First-principles data

Task: estimate the rev-vdW-DF2 result for GaPtZr (space group P63/mmc) (uniaxial [11-20] strain of +1.5%).
Answer: volume 17.4 Å³ per atom